DFT-r2SCAN run on Be4NbC3 in R-3m finished: cell volume per atom = 7.9 Å³ per atom
r2SCAN+rVV10 run on ReF4 in I4/mmm finished: cell volume per atom = 11.9 Å³ per atom